Simulation summary

Task: estimate the DFT (r2SCAN) result for a Ga atom (with a share of the trapped electrons; neighbours O at 1.87, 1.89 and 1.95 Å; nearest metal Ga at 2.43 Å; 1.6 Å from the defect) at an O vacancy holding one H (charge -1; as H on metal; the missing O was bonded to 3 Ga and 1 Zn; nearest metals Ga at 1.6 Å, Ga at 1.7 Å, Ga at 2.3 Å, Zn at 2.6 Å and Ga at 3.4 Å) in amorphous Ga-Zn mixed oxide with a molar Ga-to-Zn ratio of 5:1 (remark: such values missed their lab check; a learned potential made the glass; metals trap two of the electrons).
Answer: ⁷¹Ga quadrupole coupling constant (C_Q) 27.3 MHz and EFG tensor asymmetry 0.48

Task: estimate the HSE06 on r2SCAN geometries result for a Ga atom (bonded to 4 O at 1.81 to 1.85 Å) in Ga<sub>2</sub>O<sub>3</sub> (amorphous) (pristine structure from quench run 7) (remark: such values missed their lab check; a learned potential made the glass).
Answer: ⁷¹Ga quadrupole coupling constant (C_Q) -9.5 MHz

Q: What does DFT (r2SCAN) give for a Ga atom (bonded to 5 O at 1.87 to 1.95 Å) in amorphous Ga-Zn mixed oxide with a molar Ga-to-Zn ratio of 2:1 (pristine structure from quench run 5) (remark: such values missed their lab check; a learned potential made the glass; the sign means little, as η is near 1)?
A: The ⁷¹Ga quadrupole coupling constant (C_Q) is -11.5 MHz and the EFG tensor asymmetry is 0.93.

Q: What does DFT (r2SCAN) give for a Ga atom (bonded to 5 O at 1.88 to 2.05 Å) in amorphous In-Ga mixed oxide with a molar In-to-Ga ratio of 1:5 (pristine structure from quench run 8) (remark: such values missed their lab check; a learned potential made the glass; the sign means little, as η is near 1)?
A: The ⁷¹Ga quadrupole coupling constant (C_Q) is 7.5 MHz and the EFG tensor asymmetry is 0.92.

Q: What does HSE06 on r2SCAN geometries give for a Ga atom (bonded to 6 O at 1.92 to 2.04 Å) in amorphous In-Ga-Zn oxide (In:Ga:Zn = 1:4:1) (defect-free, quenched sample 4) (remark: such values missed their lab check; a learned potential made the glass)?
A: The ⁷¹Ga quadrupole coupling constant (C_Q) is 12.0 MHz.

Task: estimate the LAK on r2SCAN geometries result for a Ga atom (bonded to 5 O; 3.85 Å from the defect) at an O vacancy with one H 2.4 Å away (charge -1; as H on metal; the missing O was bonded to 1 Ga and 2 Zn; the metals nearest to the vacant site are Zn at 1.5 Å, Ga at 1.6 Å, Zn at 1.6 Å, Zn at 3.5 Å and Ga at 3.6 Å) in amorphous InGaZnO<sub>4</sub> with a low mass density of 5.24 g cm⁻³ (remark: such values missed their lab check; a learned potential made the glass; metals trap two of the electrons, and in HSE06 such forms are almost never as stable as charge +1).
Answer: ⁷¹Ga quadrupole coupling constant (C_Q) -8.5 MHz

Task: estimate the HSE06 on r2SCAN geometries result for a Ga atom (bonded to 4 O; to 5 O without the defect; 2.11 Å from the defect) at an O vacancy (charge +2; the missing O was bonded to 1 Ga and 3 Zn; nearest metals Ga at 2.1 Å, Zn at 2.4 Å, Zn at 2.4 Å, Zn at 2.6 Å and Zn at 3.3 Å) in amorphous Ga-Zn mixed oxide with a molar Ga-to-Zn ratio of 1:2 (remark: such values missed their lab check; a learned potential made the glass; includes a lasting rearrangement of the glass).
Answer: ⁷¹Ga quadrupole coupling constant (C_Q) 23.7 MHz

Q: What does HSE06 on r2SCAN geometries give for a Ga atom (bonded to 4 O; 1.83 Å from the defect) at an O vacancy (charge +2; the missing O was bonded to 3 Ga; nearest metals Ga at 1.8 Å, Ga at 1.8 Å, Ga at 2.3 Å, Zn at 3.3 Å and Zn at 3.4 Å) in amorphous Ga-Zn mixed oxide with a molar Ga-to-Zn ratio of 1:1 (remark: such values missed their lab check; a learned potential made the glass; includes a lasting rearrangement of the glass)?
A: The ⁷¹Ga quadrupole coupling constant (C_Q) is 22.0 MHz.

Q: What does LAK on r2SCAN geometries give for a Ga atom (bonded to 4 O; 3.91 Å from the defect) at an O vacancy holding one H (charge +1; as H on metal; the missing O was bonded to 1 In and 2 Ga; nearest metals Ga at 1.9 Å, In at 2.2 Å, Ga at 2.3 Å, Ga at 3.1 Å and Ga at 3.7 Å) in amorphous In-Ga mixed oxide with a molar In-to-Ga ratio of 1:2 (remark: such values missed their lab check; a learned potential made the glass)?
A: The ⁷¹Ga quadrupole coupling constant (C_Q) is 10.2 MHz.

Q: What does HSE06 on r2SCAN geometries give for a Ga atom (bonded to 4 O; 3.20 Å from the defect) at an O vacancy (charge +2; the missing O was bonded to 2 In, 1 Ga and 1 Zn; nearest metals Zn at 2.2 Å, Ga at 2.3 Å, In at 2.5 Å, In at 2.5 Å and Ga at 3.2 Å) in amorphous In-Ga-Zn-O (In:Ga:Zn = 4:1:1) (remark: such values missed their lab check; a learned potential made the glass; includes a lasting rearrangement of the glass)?
A: The ⁷¹Ga quadrupole coupling constant (C_Q) is 14.1 MHz.

Q: What does LAK on r2SCAN geometries give for a Ga atom (with a share of the trapped electrons; neighbours O at 1.88, 1.88 and 1.95 Å; nearest metal Ga at 2.43 Å; 2.11 Å from the defect) at an O vacancy holding one H (charge -1; as H on metal; the missing O was bonded to 1 Ga and 3 Zn; nearest metals Zn at 1.9 Å, Zn at 2.0 Å, Ga at 2.1 Å, Zn at 2.7 Å and Ga at 2.8 Å) in amorphous In-Ga-Zn oxide (In:Ga:Zn = 1:3:6) (remark: such values missed their lab check; a learned potential made the glass; metals trap two of the electrons, and in HSE06 such forms are almost never as stable as charge +1; the sign means little, as η is near 1)?
A: The ⁷¹Ga quadrupole coupling constant (C_Q) is -30.7 MHz and the EFG tensor asymmetry is 1.

Q: What does DFT (r2SCAN) give for a Ga atom (bonded to 4 O; 2.57 Å from the defect) at an O vacancy (charge +2; the missing O was bonded to 3 In and 1 Ga; nearest metals In at 2.4 Å, In at 2.4 Å, In at 2.5 Å, Ga at 2.6 Å and Ga at 2.6 Å) in amorphous In-Ga-Zn-O (In:Ga:Zn = 2:3:1) (remark: such values missed their lab check; a learned potential made the glass; includes a lasting rearrangement of the glass)?
A: The ⁷¹Ga quadrupole coupling constant (C_Q) is -18.1 MHz and the EFG tensor asymmetry is 0.19.

Task: estimate the LAK on r2SCAN geometries result for a Ga atom (neighbours O at 1.90, 1.92, 1.99 and 2.01 Å; H at 1.63 Å; nearest metal Ga at 2.84 Å; 1.63 Å from the defect) at interstitial H (charge -1; as H on metal; nearest metals Ga at 1.6 Å, Ga at 1.8 Å, Ga at 2.8 Å, In at 3.0 Å and Ga at 3.2 Å) in amorphous In-Ga-Zn-O (In:Ga:Zn = 1:2:1) (remark: such values missed their lab check; a learned potential made the glass; usually not the lowest form at this charge).
Answer: ⁷¹Ga quadrupole coupling constant (C_Q) 14.1 MHz and EFG tensor asymmetry 0.18

Task: estimate the LAK on r2SCAN geometries result for a Ga atom (bonded to 4 O and 1 H; to 4 O without the defect; 1.97 Å from the defect) at interstitial H (charge -1; as H on metal; nearest metals In at 1.8 Å, Ga at 2.0 Å, Zn at 2.0 Å, Ga at 2.8 Å and Ga at 3.1 Å) in amorphous In-Ga-Zn-O (In:Ga:Zn = 3:2:1) (remark: such values missed their lab check; a learned potential made the glass; usually not the lowest form at this charge).
Answer: ⁷¹Ga quadrupole coupling constant (C_Q) 14.6 MHz

Task: estimate the HSE06 on r2SCAN geometries result for a Ga atom (neighbours O at 1.82, 1.85 and 1.86 Å; H at 1.63 Å; nearest metal Ga at 3.10 Å; 1.63 Å from the defect) at an O vacancy holding two H (charge 0; as two H on metals; the missing O was bonded to 2 In and 2 Ga; nearest metals Ga at 2.0 Å, Ga at 2.0 Å, In at 2.6 Å, In at 2.6 Å and Ga at 3.5 Å) in amorphous In-Ga mixed oxide with a molar In-to-Ga ratio of 2:1 (remark: such values missed their lab check; a learned potential made the glass).
Answer: ⁷¹Ga quadrupole coupling constant (C_Q) 13.0 MHz and EFG tensor asymmetry 0.60

Q: What does DFT (r2SCAN) give for a Ga atom (bonded to 5 O at 1.88 to 2.03 Å) in amorphous In-Ga mixed oxide with a molar In-to-Ga ratio of 3:1 (pristine structure from quench run 7) (remark: such values missed their lab check; a learned potential made the glass)?
A: The ⁷¹Ga quadrupole coupling constant (C_Q) is -20.4 MHz and the EFG tensor asymmetry is 0.54.

Task: estimate the HSE06 on r2SCAN geometries result for a Ga atom (with a share of the trapped electrons; neighbours O at 1.88, 1.89 and 1.89 Å; nearest metal In at 2.75 Å; 1.5 Å from the defect) at an O vacancy (charge 0; the missing O was bonded to 2 In and 1 Ga; nearest metals Ga at 1.5 Å, In at 1.6 Å, In at 2.3 Å, In at 3.2 Å and In at 3.5 Å) in amorphous In-Ga-Zn-O (In:Ga:Zn = 10:1:1) (remark: such values missed their lab check; a learned potential made the glass).
Answer: ⁷¹Ga quadrupole coupling constant (C_Q) -8.7 MHz and EFG tensor asymmetry 0.70

Q: What does HSE06 on r2SCAN geometries give for a Ga atom (bonded to 4 O; 3.27 Å from the defect) at an O vacancy holding one H (charge -1; as H on metal; the missing O was bonded to 1 In, 1 Ga and 2 Zn; nearest metals Ga at 1.9 Å, Zn at 2.1 Å, In at 2.4 Å, Zn at 2.6 Å and In at 3.3 Å) in amorphous In-Ga-Zn-O (In:Ga:Zn = 1:1:4) (remark: such values missed their lab check; a learned potential made the glass; it may ionize in a larger cell; metals trap two of the electrons, and in HSE06 such forms are almost never as stable as charge +1)?
A: The ⁷¹Ga quadrupole coupling constant (C_Q) is -14.2 MHz.

Task: estimate the HSE06 on r2SCAN geometries result for a Ga atom (bonded to 4 O; 3.04 Å from the defect) at an O vacancy holding one H (charge -1; as H on metal; the missing O was bonded to 4 Zn; nearest metals Zn at 1.6 Å, Zn at 1.8 Å, Zn at 1.8 Å, Zn at 2.5 Å and Zn at 3.4 Å) in amorphous Ga-Zn mixed oxide with a molar Ga-to-Zn ratio of 1:5 (remark: such values missed their lab check; a learned potential made the glass; metals trap two of the electrons, and in HSE06 such forms are almost never as stable as charge +1).
Answer: ⁷¹Ga quadrupole coupling constant (C_Q) 18.7 MHz

Q: What does DFT (r2SCAN) give for a Ga atom (bonded to 5 O at 1.87 to 2.00 Å) in amorphous In-Ga-Zn oxide (In:Ga:Zn = 3:1:1) (defect-free, quenched sample 6) (remark: such values missed their lab check; a learned potential made the glass)?
A: The ⁷¹Ga quadrupole coupling constant (C_Q) is 6.6 MHz and the EFG tensor asymmetry is 0.47.

Q: What does DFT (r2SCAN) give for a Ga atom (bonded to 4 O; to 5 O without the defect; 2.17 Å from the defect) at an O vacancy (charge +2; the missing O was bonded to 3 Ga; nearest metals Ga at 2.2 Å, Ga at 2.2 Å, Ga at 2.8 Å, Ga at 2.9 Å and Ga at 3.5 Å) in amorphous In-Ga mixed oxide with a molar In-to-Ga ratio of 1:1 (remark: such values missed their lab check; a learned potential made the glass)?
A: The ⁷¹Ga quadrupole coupling constant (C_Q) is -10.6 MHz and the EFG tensor asymmetry is 0.45.